With hybrid DFT (HSE06), we obtain for Ru4Ni5Pt (Amm2, no. 38) (in the Co4Ni5Pt lattice) a calculated electronic band gap of 0.00 eV.
With AM05, we obtain for Ga2Al3BAs6 (Cm, no. 8) ((010) plane strained biaxially by +2.4%) a calculated electronic band gap of 0.43 eV.
With B3LYP+SOC, we obtain for Sr2TiSnO6 (Pmm2) a calculated electronic band gap of 4.25 eV.
With hybrid DFT (HSE06), we obtain for B2AsBi (R3m, no. 160) a calculated electronic band gap of 0.81 eV.
With revTPSS, we obtain for MgTi2O4 (Cmcm, no. 63) a calculated electronic band gap of 0.00 eV.
With HSE06+D3, we obtain for dry ice (carbon dioxide) a calculated electronic band gap of 8.57 eV.
With DFT (PBEsol), we obtain for Sc2CoPb (P4/mmm) a calculated electronic band gap of 0.00 eV.
With mBEEF, we obtain for Ga2Al6N4Sb3As (Cm, no. 8) a calculated electronic band gap of 0.00 eV.